Simulation summary

At the SevenNet-l3i5 (machine-learned potential) level, TaMo [Pm-3m] (+1% biaxial strain in the (111) plane) (remark: without LO-TO splitting) shows an ω_max(Γ) of 163 cm-1.